First-principles data

We ran r2SCAN+rVV10 on RuCp2 adsorbed on a free sheet of graphene (molecular adsorbate, areal density 0.77 nm⁻²) (remark: not checked against measurements) and found that its adsorption energy (negative if bound) is -0.48 eV. We ran r2SCAN+rVV10 on CH4 on NH2/H-terminated Si(100)-(2×1), one of each per dimer, with the NH2 groups all on one side of the dimer row (molecular adsorbate, areal density 0.85 nm⁻²) (remark: not checked against measurements) and found that its adsorption energy (negative if bound) is -0.13 eV. When adsorbed H2O on TMS-capped α-cristobalite SiO2(101), 2.4 O-TMS/nm² and 2.4 OH/nm² (molecular adsorbate, areal density 0.61 nm⁻²) is calculated with HSE06-D3//r2SCAN+rVV10 (remark: not checked against measurements; one of several forms of this termination), the adsorption energy (negative if bound) is -0.74 eV. We ran r2SCAN+rVV10//rev-vdW-DF2 on adsorbed MoCl5 on Mo(321) (remark: the same calculation in rev-vdW-DF2 missed its lab check; some starts fell apart, so it may be short-lived) and found that its adsorption energy (negative if bound) is -7.63 eV and its formation energy (against Mo(s), HCl(g) and H2(g)) is -8.40 eV. We ran r2SCAN+rVV10//rev-vdW-DF2 on adsorbed SiF2(CH3)2 on Ru(0001) (remark: the same calculation in rev-vdW-DF2 missed its lab check) and found that its adsorption energy (negative if bound) is -0.57 eV and its formation energy (against CH4(g), SiH4(g), HF(g) and H2(g)) is -3.04 eV. We ran RPBE-D3//r2SCAN+rVV10 on Ta(NtBu)(NEt2)3 adsorbed on hydroxylated monoclinic HfO2(-111), with 2.3 terminal OH and 2.3 bridging OH per nm² (coverage 0.57 per nm², intact) (remark: not checked against measurements; at best metastable, as a reacted form is lower in r2SCAN+rVV10) and found that its adsorption energy (negative if bound) is -1.43 eV. When adsorbed CF2 on amorphous Al2O3 at an OH coverage of 7.2 groups per nm² (molecular adsorbate, areal density 0.90 nm⁻²) is calculated with ωB97M-V//r2SCAN+rVV10 (remark: not checked against measurements; one small patch, and a learned potential made the glass; the surface is metastable, as it has a lower form; at best metastable, as a reacted form is lower in r2SCAN+rVV10; a bond of the surface opens), the adsorption energy (negative if bound) is -1.08 eV. We ran RPBE-D3//r2SCAN+rVV10 on Mo(CO)6 adsorbed on fluorinated β-Ga2O3(010), with 2.9 terminal F and 8.7 bridging F per nm² (coverage 0.73 per nm², intact) (remark: not checked against measurements; the surface is metastable, as it has a lower form) and found that its adsorption energy (negative if bound) is -0.51 eV. We ran rev-vdW-DF2//r2SCAN+rVV10 on atomic F adsorbed on hydroxylated monoclinic ZrO2(-111), with 2.3 terminal OH, 2.3 bridging OH and 2.3 H2O per nm² (coverage 0.75 per nm²) (remark: not checked against measurements) and found that its adsorption energy (negative if bound) is -2.83 eV and its adsorption energy (against half a free F2 molecule) is -1.66 eV. When N2O on β-Si3N4(0001) with surface coverages of 6.0 NH2/nm² and 6.0 NH/nm² (molecular adsorbate, areal density 0.67 nm⁻²) is calculated with r2SCAN+rVV10 (remark: not checked against measurements), the adsorption energy (negative if bound) is -0.26 eV. We ran RPBE//rev-vdW-DF2 on adsorbed CH3CH2I on Ni(111) (remark: the same calculation in rev-vdW-DF2 missed its lab check) and found that its adsorption energy (negative if bound) is -0.15 eV and its formation energy (against CH4(g), HI(g) and H2(g)) is 1.31 eV.